[GGA-PBE] VSi2 in I4/mmm, using the WSi2 cell parameters: density of states within about 0.2 eV of the Fermi energy = 0.444 states/eV per atom, mean Fermi velocity ⟨vF⟩ = 4.797 10⁵ m/s
[LDA] ordered In0.25Ga0.75N in P3m1, +1% equibiaxial strain in (0001), other strain components zero: energy relative to the unstrained structure = 3.148 meV/atom, average of the two in-plane principal stresses (tension taken as positive) = 4.044 GPa
[GGA-PBEsol] Cu3KO2 in R-3m: a = 6.143 Å, lattice parameter c = 8.993 Å, theoretical density = 4.437 g/cm^3, average nearest-neighbour interatomic distance = 1.949 Å
[SevenNet-0+D3(BJ) (machine-learned potential)] MgZn3O4 in P3m1, -1.5% biaxial strain in the (10-10) plane: atomic volume = 12 Å³ per atom
[vdW-DF-C09] ZrSn3Se8 in P-3m1: calculated bandgap energy = 0.2 eV
[GGA-PBEsol] ZrSi2Ge3 in I-4m2: lowest optical phonon frequency at Γ (imaginary shown as negative) = -34.77 cm⁻¹
[PET-OMat-S (machine-learned potential)] CsCl-type AlFe, (001) plane strained biaxially by -0.8%: lowest optical phonon frequency at Γ (imaginary shown as negative) = 344.1 cm⁻¹
[GGA-PBE] CoNi2Si6 in I4/mmm, at 1.5 GPa: density of states within about 0.2 eV of the Fermi energy = 0.146 states/eV per atom
[GGA-PBE] Mo2Ti2CN3 in P3m1, uniaxial strain ∥ [0001]: -0.5% (remark: doubtful): density of states within about 0.2 eV of the Fermi energy = 0.544 states/eV per atom, spin polarization near EF = -20.47 %, largest atomic spin magnetic moment = 0.337 μ_B
[rev-vdW-DF2] Bi2MnTe4 in R-3m, (0001) plane strained biaxially by +3%: strain along the (0001) plane normal = -3.337 %
[PET-MAD-S 1.6 (machine-learned potential)] Al3PAs2 in Imm2: bulk modulus B0 = 71 GPa
[WC] ScMgTe2I in I-4m2: calculated Eg (direct) = 0.840 eV
[GGA-PBE] ordered GeS0.5Se0.5 in R-3m (remark: without LO-TO splitting): maximum zone-center phonon frequency (no LO-TO splitting) = 191 cm⁻¹
[r²SCAN] ordered W0.5Mo0.5N in Pmm2: lowest optical phonon frequency at Γ (imaginary shown as negative) = 102.7 cm⁻¹
[GGA-PBEsol] w-BN in P63mc, (0001) plane strained biaxially by +3%: static k value = 7; vs experiment: unstrained BN (phase not stated): static permittivity 4.1 (ceramic, at 1 MHz)
[rev-vdW-DF2] gamma-GeTe in Pnma: E_form = -0.1 eV atom⁻¹; vs experiment: GeTe (R3m): formation enthalpy -33.4 kJ/mol, or -0.173 eV/atom (298 K)
[r²SCAN] Ga3AsP2O12 in C2: static k value = 6
[GGA-PBEsol] tetragonal TiBaO3, uniaxial strain ∥ [001]: -1%: a = 3.977 Å, lattice parameter c = 4.029 Å, theoretical density = 6.077 g/cm^3, average nearest-neighbour interatomic distance = 2.094 Å, shortest Ba–neighbor distance in the first coordination shell = 2.786 Å, longest center-to-vertex distance in the Ba coordination polyhedron = 2.876 Å; vs experiment: unstrained TiBaO3 (P4mm): a = 4.01 Å; unstrained TiBaO3 (tetragonal, P4mm): density 6.02 g/cm³ (calculated from crystal structure)
[PBE+D3(BJ)] CuP2BiSe6 in P-31c, uniaxial strain ∥ [11-20]: +0.75%: energy relative to the unstrained structure = 0.205 meV/atom, uniaxial normal stress (compression negative) = 0.381 GPa
[GGA-PBE] Pt6HfSi6 in P6/mmm, P = 2.5 GPa (remark: doubtful): density of states within about 0.4 eV of the Fermi energy = 0.453 states/eV per atom
[LDA] GaAlCu2O4 in Imm2 (remark: doubtful): harmonic mean of the directional hole effective masses = 2.251 m_e
[GGA-PBEsol] ZnNiCa in Imma, P = 3 GPa: atomic volume = 16 Å³ per atom
[LAK] pre-perovskite TiPbO3, +2.25% equibiaxial strain in (001), other strain components zero: calculated bandgap energy = 2.8 eV
[GGA-PBE] PbHgGd in P63/mmc: net magnetization = 2.4 μ_B/atom